Calculated properties

We ran DFT (r2SCAN) on scheelite WSrO4 (I41/a, #88) (applied [001]–[100] shear of +1.5%) and found that its nearest-neighbor distance averaged over all atoms is 1.924 angstrom, its minimum first-shell distance around Sr is 2.563 angstrom and its d_max from Sr to its first coordination shell is 2.632 angstrom.
We ran PET-OMat-S (machine-learned potential) on trigonal ordered Cs0.5K0.5ZnP (P-3m1, #164) (with the lattice vectors of CsKZn2As2) and found that its C44 is 12.52 GPa, its polycrystalline Poisson's ratio ν (Hill average) is 0.134, its polycrystalline longitudinal sound velocity is 3.711 km s⁻¹, its polycrystalline transverse sound velocity is 2.412 km s⁻¹ and its Debye temperature Θ_D from the average sound velocity is 254.4 K.